First-principles data

1. AlTeI (P21/c, no. 14): DFT-r2SCAN electron band mass 0.93 mₑ
2. BiKTe2 (R-3m, no. 166): DFT-r2SCAN electron band mass 0.19 mₑ
3. Zn5Te4I2 (P-4m2, no. 115): DFT-r2SCAN electron band mass 0.17 mₑ
4. SnGeO3 (R-3, no. 148): DFT-r2SCAN electron band mass 1.02 mₑ
5. BeGeN2 (Pmc21, no. 26): DFT-r2SCAN electron band mass 0.31 mₑ
6. In2Zn4O7 (P63/mmc, no. 194): DFT-r2SCAN electron band mass 0.22 mₑ
7. Bi2RbF7 (Cmm2, no. 35): DFT-PBE electron band mass 0.96 mₑ
8. CrAgSe2 (R3m, no. 160): DFT-r2SCAN electron band mass 0.53 mₑ